First-principles data

According to r2SCAN meta-GGA, Br at the Σ3 (112)[1-10] symmetric tilt grain boundary in bcc Mo (one solute atom per 0.73 nm²) (remark: only its sign was checked against measurements) has a solute-induced change in the work of separation per solute atom in the Rice-Wang model, solute staying where cleavage leaves it (negative = embrittling) of -5.05 eV and a change in work of separation per unit area (solute left in its as-cleaved position) of -1.11 J m⁻².